Q: What does DFT-r2SCAN give for a neutral vacancy on the O sublattice (V_O) in SrLa2WO7 [P2_1/c] (Wyckoff position 4e at (0.24, 0.16, 0.74), O-rich limit)?
A: The ΔE_f is 5.73 eV.

Task: estimate the DFT-r2SCAN result for a neutral La vacancy in La4Si2O7Se3 [I41/amd] (site 16h at 0 0.01 0.33, La-rich).
Answer: ΔE_f 9.03 eV

Task: estimate the DFT-r2SCAN result for a neutral Mg vacancy in La6Mg23P [Fm-3m] (site 4a at 0 0 0, Mg-rich).
Answer: ΔE_f 0.95 eV

Q: What does DFT-r2SCAN give for a neutral Ru vacancy in marcasite-type RuTe2 [Pnnm] (Ru-rich)?
A: The ΔE_f is 2.07 eV.

Task: estimate the DFT-r2SCAN result for a neutral As vacancy in GaAl2As3 [Cc] (site 4a at 0.37 0.42 0.12, As-rich).
Answer: ΔE_f 4.20 eV

Task: estimate the DFT-r2SCAN result for a neutral vacancy on the Mg sublattice (V_Mg) in orthorhombic MgGeN2 (at the Mg-rich extreme).
Answer: ΔE_f 6.96 eV

Q: What does r²SCAN+rVV10 give for a neutral vacancy on the Sn sublattice (V_Sn) in Sn5Te6 [R-3m] (3a site (0, 0, 0), Sn-rich conditions)?
A: The ΔE_f is 0.82 eV.

Task: estimate the DFT-r2SCAN result for a neutral vacancy on the Zr sublattice (V_Zr) in Heusler Co2ZrAl (at the Zr-rich extreme).
Answer: ΔE_f 4.37 eV